r2SCAN+U predicts that BiCrO₄F (space group No. 14) (temperature: 300) has a lattice thermal conductivity along c at 300 K by the Boltzmann equation in r2SCAN+U of 1.11 W/(m K).